Computed values

## palladium germanide (PdGe2) (Cmce, no. 64), +4.5% [001] uniaxial strain, lateral dimensions fixed
PBEsol results
mean density of states in a window of roughly ±0.4 eV centred on EF: 0.374 states/eV per atom
energy relative to the unstrained structure: 18.69 meV atom⁻¹
uniaxial stress (tension positive): 7.271 GPa

## MgSi2O5 (Cmcm), on the lattice of MgTi2O5
HSE06 results
theoretical minimum direct band gap: 4.789 eV

## Mg2Pb3Se2Te3 (R3m, no. 160)
r2SCAN results
volume: 29 A^3/atom

## Cd7MgSeTe7 (Pmm2, no. 25)
HSE06 results
volume: 34 A^3/atom

## Mn2CoZn (F-43m)
r2SCAN results
remark: not the ground state
magnetic moment per atom: 2.1 μB/atom

## intermetallic MnAu4Mg3 (I4/mmm, no. 139)
LDA (VWN) results
mean density of states in a window of roughly ±0.2 eV centred on EF: 0.355 states/eV per atom
spin polarization ratio near the Fermi energy: -15.95 %
largest on-site spin moment: 3.799 Bohr magnetons

## intermetallic Al3W3Mo2 (Cmm2, no. 35)
MACE-MPA-0 (machine-learned potential) results
volume: 16 A^3/atom

## intermetallic Co3PtNi2 (P2/m, no. 10), uniaxial strain ε = +2.25% along [010]
LDA results
magnetic moment per atom: 1.1 μB/atom

## Au2Ag6Bi (Immm), at 3 GPa
MACE-MPA-0 (machine-learned potential) results
volume: 19 A^3/atom

## Hg5Mg2Se2Te5 (R3m, no. 160)
r2SCAN results
density ρ: 6.635 g/cc
mean NN distance: 2.755 Å
unit-cell parameter a: 4.549 Å
unit-cell edge length c: 77.42 Å
mean Hg-site bond distance (CN = 4): 2.805 Å

## LuSc5Se4O4 (P-1)
MACE-MPA-0 (machine-learned potential) results
bulk elastic modulus: 63 GPa

## CaV7O12 (Im-3)
r2SCAN results
magnetic moment per atom: 0.7 μB/atom